crystal; case; method; remark; result
substitutional S on Al sites at the Σ3 (111)[1-10] STGB in CsCl-structured RuAl; GB solute coverage = 1.62 atoms nm⁻²; LAK + Landauer transport; "the same calculation in r2SCAN missed its lab check on pure metals' clean boundaries; may not be converged"; "increase in resistance-area product over the clean boundary -0.070 fΩ m²; area-normalized resistance 1.46 fΩ m²; average electron reflection coefficient 66.8 %; Landauer G/A 0.4593 ×10¹⁵ S/m²"
oxidation of the Si–Si bond in the silicon cluster model Si(OH)3-SiH3 by ClO⁻ in aqueous solution; one-step oxidation pathway at c_etchant = 1 M, model with 3 additional explicit H₂O; PBE0-D3(BJ)/SMD//B3LYP-D4; "this method missed its lab check; the change with temperature is unreliable"; log10 of the Eyring rate constant per bond (s⁻¹) at 80 °C and 1 M etchant 5.3
dehydrated amorphous SiO2 with strained, exposed Si sites and 1.4 free OH/nm²; C atom (bonded to 2 C and S) of intact adsorbed PhSH, adsorbed at a surface density of 0.69 × 10¹⁴ per cm²; r2SCAN+rVV10; "one small patch, and a learned potential made the glass; the surface is metastable, as it has a lower form"; "bonded C–C distance 1.39 angstrom; C-S bond distance 1.79 angstrom; Δz above the uppermost heavy atom of the adsorbate-free surface 0.4 angstrom"
adsorbed NH2NH on a molybdenum (110) surface already covered with 1.1 ethylbenzene molecules per square nanometer; 1.75 nm² cell, PhEt: ethylbenzene; rev-vdW-DF2; "this method missed its lab check on clean surfaces; the clean surface's cell may differ in width"; E_ads − E_ads(clean surface), positive if weaker 0.13 eV
monoclinic HfO2; Si–N complex (Si_{Hf}–N_{O}), lowest-energy configuration for each charge state; DD-r2SCAN; "the supercell may bias an open shell's anisotropy; not checked against measurements"; "strain derivative of the defect formation energy, dE_f/dε, for biaxial tension in the (001) plane, q = +2, EF at the VBM 54 meV/%; strain coefficient of the formation energy for uniaxial stress along [100], tension positive, charge state q = +2, EF = VBM 75 meV/%"
(001)-oriented anatase TiO2 after surface hydroxylation (4.7 × 10¹⁴ terminal OH groups/cm²); "F atom (in F5Mo; bonded to Mo, and to Ti of the surface; F-Mo 1.99 Å, F-surface Ti 2.12 Å) of reacted MoF6 (split into F5MoO (with O from the slab, on Ti) and F (on Ti)), adsorbed at a surface density of 0.78 × 10¹⁴ per cm²"; r2SCAN ΔSCF on r2SCAN+rVV10 geometries; "its lab check passed, but had no case like this; the real surface's full reconstruction is left out; other products may be lower"; F 1s binding energy (referenced to the vacuum level of the adsorbate-free surface, calibrated to one measured line) 691.59 eV
gaseous HfCl4(PH3)⁻; doublet, anion of: tetrachloro(phosphine)hafnium; ωB97X-D3(BJ); -; "maximum Hirshfeld spin population on a single Cl atom 0.07; Hirshfeld spin population summed over the atoms of the phosphine ligand 0.23"
gaseous AsO2Cl; name: chlorodioxoarsenic; ωB97M-V//ωB97X-D3(BJ); -; "contribution of oxygen 2p atomic orbitals to the molecular orbital that loses an electron on vertical ionization 89 %; contribution of chlorine 3p atomic orbitals to the molecular orbital that loses an electron on vertical ionization 8 %; root-mean-square radius of the orbital emptied on vertical ionisation 1.4 angstrom"